formula, case, functional, remark, result
formation of WO2(GeH2Cl)Cl from WO2Cl2 and GeH2 via gas-phase insertion, -, transition-state theory with Eckart tunneling on CCSD(T)//ωB97X-D3(BJ), "the same calculation in ωB97M-V missed its lab check on rates; in ωB97M-V at 300 °C it's limited by collisions, so only an upper bound; overstated, as the saddle lies below the reactants; may be far slower at low pressure; its basis overbinds saddles with such heavy atoms, so the barrier is probably too low", log10 of the bimolecular rate constant in cm³/(molecule·s) at 100 °C (high-pressure limit) -9.5; log10 of the bimolecular rate constant in cm³/(molecule·s) at 200 °C (high-pressure limit) -9.5; log10 of the bimolecular rate constant in cm³/(molecule·s) at 300 °C (high-pressure limit) -9.4; log10 of the bimolecular rate constant in cm³/(molecule·s) at 400 °C (high-pressure limit) -9.4
adsorbed COOH on Rh(211) with preadsorbed CO at 5.6 per nm², A = 1.07 nm², optB88-vdW//rev-vdW-DF2, the same calculation in rev-vdW-DF2 missed its lab check on clean surfaces, "formation energy referenced to gas-phase H2O, CH4 and H2 1.02 eV; change in adsorbate binding energy from the clean surface (positive = weakened, negative = strengthened) 0.13 eV"
zinc-blende GaP, "boron in an interstitial position (B_i), in the energetically most favorable arrangement on its migration route", HSE06, a rival form or path lies close; not checked against measurements, "relaxation volume ΔV_rel of the -1 charge state, Fermi energy at the valence band edge 10.5 Å^3; charge-state -1 relaxation volume, Fermi level pinned to the conduction band edge 13.7 Å^3"
O vacancy near the interface of Al2O3/SiO2 on the (001) surface of Si, "amorphous SiO2 at its second interface with Al2O3 (interface 3), 2.2 Å into the SiO2, site with 1 bonds to Al and 1 to Si", TASK, one site in one model; one charge is only metastable; the same calculation in HSE06 missed its lab check, +2/+1 trap level above the silicon valence band edge -0.38 eV; +2/0 trap level above the silicon valence band edge -0.93 eV; +1/0 trap level above the silicon valence band edge -1.48 eV